Computed values

Calculations on Sc on Hf's site next to interstitial Cu in monoclinic HfO2 (P21/c) (charge -1, spin 1/2, about C1 symmetry, nucleus: Sc with 7 O at 2.11 to 2.31 Å and 1 Cu at 2.58 Å, part of the defect, 2.58 Å from the atom with the most spin) with r2SCAN on HSE06 geometries (remark: not checked against measurements; this charge is never the stable one; the sign means little, as η is near 1) yield a scandium-45 quadrupole coupling constant (QCC) of 10.7 MHz.

With r2SCAN with half a core hole, we obtain for an O atom (neighbours Ga at 1.83 Å (which has 5 O), Zn at 1.92 Å (4 O), Zn at 1.93 Å (3 O); 2.93 Å from the defect) at an O vacancy (charge 0; the missing O was bonded to 1 Ga and 3 Zn; nearest metals Zn at 1.4 Å, Zn at 1.8 Å, Zn at 1.8 Å, Ga at 3.2 Å and Zn at 3.2 Å) in amorphous Ga-Zn-O with Ga:Zn = 1:2 (broadening = 1 eV, energy calibrated to expt. ZnO peak) (remark: not checked against measurements; a learned potential made the glass; includes a lasting rearrangement of the glass) an oxygen K-edge photoabsorption cross section at peak 1 of 2 of 1.35 Mb and an absolute height of the 2nd of 2 peaks in the oxygen K-edge absorption spectrum of 0.45 Mb.

With transition-state theory on r2SCAN+rVV10, we obtain for the reaction O-SiH2Me* + H2O → O-SiHMe(OH)* + H2 (co-reactant's ligand exchange; following O-H* + SiH3Me → O-SiH2Me* + H2; the grafted Si is bonded to one O of the surface) on α-cristobalite SiO2(101) with a single-silanol density of 4.9 nm⁻² (simulation cell of area 1.63 nm²) (remark: this method missed its lab check on barriers) a log10 of the pseudo-first-order rate constant (s⁻¹) for reaction of a free site with the gas at 1 Torr and 100 °C of -6.6, a log10 of the pseudo-first-order rate constant (s⁻¹) for reaction of a free site with the gas at 1 Torr and 200 °C of -5.2, a log10 of the pseudo-first-order rate constant (s⁻¹) for reaction of a free site with the gas at 1 Torr and 300 °C of -4.4, a log10 of the pseudo-first-order rate constant (s⁻¹) for reaction of a free site with the gas at 1 Torr and 400 °C of -3.8, a log10 of the first-order rate constant in s⁻¹ for barrier crossing from the adsorbed state at 100 °C of -5.0 and a log10 of the first-order rate constant in s⁻¹ for barrier crossing from the adsorbed state at 200 °C of -1.8.

With HSE, we obtain for Cu on Y's site in cubic Y2O3 (Ia-3) (charge +2, spin 1, on the Y site with 6 O at a mean 2.28 Å, about C1 symmetry, nucleus: O with 1 Cu at 1.89 Å and 3 Y at 2.35 to 2.77 Å, 3.0 Å from the atom with the most spin) (remark: a lower, rearranged state exists) a principal component of A(¹⁷O) with the smallest absolute value of 0.62 MHz, a principal component of A(¹⁷O) with the second-largest magnitude of 0.93 MHz, a principal component of A(¹⁷O) with the largest absolute value of -9.05 MHz and a core contribution to the ¹⁷O Fermi contact term of 2.83 MHz.

Calculations on ZnSe (F-43m) at a substitutional Al doping level of 6.9×10²⁰ cm⁻³ (Zn-site dopant fraction x = 3.12%) (non-SOC calculation, ordered array of neutral impurities, host at its undoped r2SCAN lattice constants) with TASK on r2SCAN geometries (remark: not checked against measurements) yield a number of free electrons per dopant atom of 1.

With LDA on r2SCAN+rVV10 geometries, we obtain for a free-standing (100) film of 7 cation layers cut from rock salt (Fm-3m) MgO (3×3 cell, bare, doped with 1 Ba for Mg per 79 Å² cell, dopants in the outermost cation layer) (remark: the same calculation in r2SCAN+rVV10 missed its lab check) a Ba segregation energy, middle-of-film reference, negative if energetically favored of -5.087 eV per Ba.

With r2SCAN+rVV10, we obtain for (Zn, W)-codoped GaN in the rocksalt structure (37.5% and 12.5% of cation sites, respectively) (zero external stress, random alloy modelled by one Ga24Zn18W6N48 SQS) (remark: this method missed its lab check; a structure has almost no gap, so the k-mesh may be too coarse) an energy difference from the wurtzite phase, E − E_wurtzite of 462.1 meV per formula unit.

With HSE06 on r2SCAN+rVV10 geometries, we obtain for a missing Al atom at the 180° domain boundary on (21-30) in wurtzite-phase AlN (stepped IDB* (a kink each 2½ cells), propagating through movement of those kinks, net defect charge -3, one defect in each 123 Å² of wall) (remark: not checked against measurements; the wall is held partway through a step, so it depends on the defects' spacing; uncorrected for its images' field, which can attract the wall) a binding energy of the defect to the domain wall, positive for attraction of 0.717 eV.

Calculations on an O atom (bonded to 4 In at 2.09 to 2.33 Å) in amorphous mixed oxide of indium, gallium and zinc in the atomic proportions 3:2:1 (quenched, defect-free, sample ID 8) with HSE06 on r2SCAN geometries (remark: such values missed their lab check; a learned potential made the glass) yield a ¹⁷O QCC (C_Q) of 3.49 MHz.

Calculations on Y on Al's site next to a vacancy of O in alpha-Al2O3 (R-3c) (charge -1, spin 1/2, about C1 symmetry, nucleus: Al with 5 O at 1.88 to 2.07 Å, 2.87 Å from the atom with the most spin) with r2SCAN on HSE06 geometries yield a ²⁷Al quadrupolar coupling constant of -11.5 MHz and a net spin within the atom's Voronoi cell of 0.161 electrons.

With RPBE//rev-vdW-DF2, we obtain for SiCl4* dissociating into SiCl3* and Cl* on Ru/Si-terminated RuSi (CsCl type) (110) precovered with 2.1 trimethylenemethane per square nanometre (0.97 nm² cell, tmm: trimethylenemethane) (remark: DFT didn't follow the whole path; the reactant is unbound in this method, so this means little) an activation energy from the adsorbed reactant of 1.24 eV.

Calculations on a Si DB (SiO2≡Si•) near the SiO2/strained Si0.75Ge0.25(110) interface (Si0.75Ge0.25 lattice-matched to Si) (1.4 Å into the amorphous SiO2 from interface 1, total charge 0, reaction: Si-H + NH3 → Si-NH2 + H2) with r²SCAN (remark: one path at one site in one model; an end point may not be fully relaxed; not checked against measurements) yield a total-energy change from initial to final state of -0.03 eV.

With HSE06-D3//r2SCAN+rVV10, we obtain for HI/m-ZrO2(-111) (clean surface) (undissociated, 0.75 molecules/nm²) (remark: not checked against measurements; at best metastable, as a reacted form is lower in r2SCAN+rVV10) an energy of adsorption, negative when adsorption is favorable of -0.63 eV.

Calculations on gaseous GeH2(OMe) (name: dihydrido(methoxo)germanium) with binary-encounter-Bethe (BEB) theory on Hartree-Fock orbitals with an ωB97M-V threshold (remark: this method missed its lab check) yield a maximum total ionisation cross section by electron impact of 8.33 Å².

With binary-encounter-Bethe (BEB) theory on G0W0 levels//ωB97X-D3(BJ), we obtain for gaseous ZnCpMe (name: (cyclopentadienyl)(methyl)zinc) (remark: not checked against measurements) a ⟨σ_ion v⟩ for Maxwellian electrons at kT_e = 2 eV of 6.7e-16 m³/s, a ⟨σ_ion v⟩ for Maxwellian electrons at kT_e = 3 eV of 4.5e-15 m³/s, a ⟨σ_ion v⟩ for Maxwellian electrons at kT_e = 5 eV of 2.6e-14 m³/s and a ⟨σ_ion v⟩ for Maxwellian electrons at kT_e = 10 eV of 1.3e-13 m³/s.

With r2SCAN ΔSCF on r2SCAN+rVV10 geometries, we obtain for a C atom (in C6H18AlN3; bonded to 3 H and N; C-N 1.49 Å; one of 2 alike) of reacted Al(NMe2)3 (inserted into a surface Ge-Si bond) on H-terminated Si0.5Ge0.5(100)-(2×1) (one H per dimer atom) (at a coverage of 0.82/nm²) (remark: not checked against measurements; one random arrangement of the alloy; other products may be lower) a binding-energy shift of the C 1s photoelectron peak relative to C attached to 3 H and one N in gaseous tris(dimethylamino)alane of -0.43 eV, an initial-state part of the C 1s shift (relative to C bonded to 3 H and N in gaseous Al(NMe2)3) of 1.30 eV and a final-state (screening) part of the C 1s shift (relative to C bonded to 3 H and N in gaseous Al(NMe2)3) of -1.73 eV.

Calculations on an O atom (bonded to 1 Ga and 2 Zn; 3.33 Å from the defect) at interstitial H (charge +1; as a hydroxyl; nearest metals Zn at 2.4 Å, Zn at 2.6 Å, Zn at 2.8 Å, Ga at 2.9 Å and In at 3.0 Å) in amorphous mixed oxide of indium, gallium and zinc in the atomic proportions 1:1:2 with LAK on r2SCAN geometries (remark: such values missed their lab check; a learned potential made the glass; includes a lasting rearrangement of the glass) yield a ¹⁷O QCC (C_Q) of 4.53 MHz.

Calculations on the reaction HCl(g) → Cl(surface) + 1/2 H2(g) on Ge(111), with one Cl on each top Ge atom, after adsorbing 3.2 Cl per nm² (1.25 nm² cell) with r2SCAN+rVV10 (remark: this method missed its lab check on metals; a rebuilt layer, which a real surface needn't reach) yield a mean energy change of the reaction on going from zero to this coverage of 0.18 eV.

With ωB97M-V//ωB97X-D3(BJ), we obtain for the gas-phase ligand exchange between Sn(N(CH3)2)4 and SiH4 yielding Sn(N(CH3)2)3(SiH3) and HN(CH3)2 (remark: not checked against measurements) a singlet TS enthalpy relative to isolated reactants (T = 298 K) of 112.3 kJ mol⁻¹.

Calculations on an O atom (bonded to 3 In and 1 Ga; 2.58 Å from the defect) at an O vacancy (charge 0; the missing O was bonded to 1 In and 2 Ga; nearest metals Ga at 1.5 Å, In at 1.9 Å, Ga at 2.4 Å, In at 3.2 Å and Ga at 3.6 Å) in amorphous In-Ga oxide (In:Ga = 1:2) with HSE06 on r2SCAN geometries (remark: such values missed their lab check; a learned potential made the glass) yield a ¹⁷O QCC (C_Q) of 3.88 MHz.

Calculations on Ca on Ga's site next to In on Ga's site in wurtzite GaN (P63mc) (charge +1, spin 1, about Cs symmetry, nucleus: In with 4 N at 2.08 to 2.12 Å, part of the defect, 4.83 Å from the atom with the most spin) with r2SCAN on HSE06 geometries yield a C_Q(¹¹⁵In) of -71.0 MHz and a net spin within the atom's Voronoi cell of 0.000 electrons.

Calculations on the K(Ga) defect in beta-Ga2O3 (Ga site type: 6 × O at mean 2.00 Å, spin polarization 1 μB at q = +1 and 0 μB at q = 0) with r²SCAN (remark: the same atoms are lower as another defect; the host also self-traps holes; from an extrapolated curve; such barriers missed their lab check, and real ones can be far lower) yield a height of the crossing point above the initial-state minimum in the configuration coordinate diagram, hole capture at q = 0 of 0.04 eV and a nonradiative hole capture barrier in the Marcus approximation, charge state 0 before capture of 0.08 eV.

With rev-vdW-DF2, we obtain for O2 on a c(2×2)-Cl/Cu(100) surface with half a monolayer of Cl in the fourfold hollows (undissociated, 0.99 molecules/nm²) (remark: not checked against measurements) an energy of adsorption, negative when adsorption is favorable of -0.10 eV.

With PBEsol ΔSCF on r2SCAN+rVV10 geometries, we obtain for a C atom (bonded to 3 H and N; C-N 1.44 Å) of intact adsorbed SiH(NMe2)3 on clean C54 TiSi2(001) surface (at a coverage of 0.64/nm²) (remark: not checked against measurements; the thin slab distorts; the surface is metastable, as it has a lower form) a ΔBE(C 1s) vs. C bonded to 3 H and N in SiH(NMe2)3(g) (adsorbate-free surface work function added) of -1.04 eV.